1. Si₀.₅Ge₀.₅(100)-2×1:H (one per dimer atom) after H→Cl exchange at 3.3 per nm², recoil ejection of SiCl from the surface, kick along the outward normal to the group SiCl as a whole, which has 3 Si-Ge bonds to the surface and whose Si lies 1.93 Å below the highest atom, 1.22 nm² cell at 0 K: DFT (r2SCAN) mean silicon-germanium bond length to the surface before the kick 2.41 Å, Si-Cl interatomic distance within the group, before the kick 2.07 Å, total Bader charge of the group before recoil 0.20 e